First-principles data

When monoclinic vanadium(V) oxyfluoride in P2<sub>1</sub>/c is calculated with r2SCAN+rVV10, the incompressibility is 23 GPa.

We ran r²SCAN on trigonal WMo<sub>2</sub> in P-3m1 and found that its incompressibility is 289 GPa.

When SrAu2GeS4 in I222 is calculated with r2SCAN+rVV10, the incompressibility is 36 GPa.

We ran r2SCAN+U on orthorhombic MgVO<sub>3</sub> in Pnma and found that its incompressibility is 199 GPa.